DFT results

free pair of neutral ruthenium and bismuth atoms, lowest-energy electronic solution found, vs. two non-interacting atoms | scalar-relativistic LDA (remark: not checked against measurements) | interaction energy ΔE_int at 0.4 Å 8162.8 eV | interaction energy ΔE_int at 0.45 Å 5704.7 eV | interaction energy ΔE_int at 0.5 Å 4111.6 eV | interaction energy ΔE_int at 0.6 Å 2291.0 eV | interaction energy ΔE_int at 0.7 Å 1327.4 eV | interaction energy ΔE_int at 0.8 Å 785.8 eV
Zn ad-cluster of 6 atoms on Ru(0001), most stable structure that is 3D or stands on the surface | r2SCAN+rVV10 | shortest Zn-Zn bond length in the cluster 2.47 Å | shortest adsorbate–Ru(surface) distance 2.54 Å | q_B(cluster) 0.76 e | total Hirshfeld spin moment of the cluster 0.0 μ_B | energy to detach the cluster from the support with its shape held frozen (positive if bound) 10.62 eV
InGaZnO4 in a low-density amorphous state at 5.53 g/cm³, Zn atom (bonded to 4 O; 2.50 Å from the defect) at interstitial H (charge -1; as a hydroxyl; nearest metals Zn at 2.5 Å, Zn at 2.5 Å, In at 2.6 Å, Ga at 2.7 Å and Ga at 2.9 Å) | LAK on r2SCAN geometries (remark: such values missed their lab check; a learned potential made the glass; metals trap two of the electrons, and in HSE06 such forms are almost never as stable as charge +1) | nuclear quadrupole coupling constant C_Q of ⁶⁷Zn -14.8 MHz
wurtzite aluminum nitride, hydrogen at an interstitial site paired with a native nitrogen interstitial, C1-symmetric defect with net charge 0 | r2SCAN | length of the defect's H-N bond 1.023 Å | H...N separation between the hydrogen of the defect and the closest acceptor it points towards 2.136 Å | net μ_spin 0 μ_B
the gas-phase reaction GaH2(NEtMe) → GaH2(NHMe) + C2H4 | PBE0-D3(BJ) | magnitude of the imaginary frequency at the transition state 490 cm-1 | r‡(C···H), breaking 1.849 Å | r‡(N···C), breaking 1.546 Å | interatomic distance between nitrogen and hydrogen in the transition state, for the bond that forms 1.105 Å
intermediate of the gas-phase ligand exchange Al(N(CH3)2)3 + AlH3 → AlH(N(CH3)2)2 + AlH2(N(CH3)2), on the singlet surface, new bonds made with the old ones still present | ωB97X-D3(BJ) | scissile Al–N bond distance 1.96 Å | Mayer bond order for the aluminum–nitrogen bond that undergoes cleavage in the reaction 0.65 | scissile Al–H bond distance 1.73 Å | Mayer bond order for the aluminum–hydrogen bond that undergoes cleavage in the reaction 0.50 | r(Al–H) for the bond made in the reaction 1.75 Å | Al–H Mayer BO (bond made in the reaction) 0.46
gaseous WCl4(NH2), name: amidotetrachlorotungsten | ωB97M-V//ωB97X-D3(BJ) | energy change on structural relaxation of the cation after vertical ionization -0.22 eV | E(anion//anion) − E(anion//neutral) -0.26 eV
second transition state in the aqueous cleavage of the Si-O bond of SiF3-OPO(OH)2 (a cluster model of phosphosilicate glass) by OH⁻, 3 further explicit waters, etchant at 1 mol/L, associative path; at this point: Si-O breaks | B3LYP-D4/C-PCM | silicon–oxygen separation along the bond to the leaving group 2.622 Å | imaginary frequency (absolute value) 53 cm-1